{"compound": "a-HfO₂ with a surface OH coverage of 6.7 per nm²", "system": "reaction O-H* + HfCp(OMe)3 → O-Hf(C5H5)(OMe)2* + MeOH (HfCp(OMe)3 = (cyclopentadienyl)trimethoxohafnium) at a full inhibitor layer of aniline (bound by aniline + OH* → C6H6N* + H2O; 4.2 per nm²), less one molecule per cell,, 1.19 nm² cell", "method": "HSE06-D3(BJ)//r²SCAN+rVV10", "remark": "not checked against measurements; one patch of a glass that a learned potential made", "ΔE_rxn (separated reactants → adsorbed products) [eV]": -1.41, "ΔE, separated reactants → separated products [eV]": -0.93}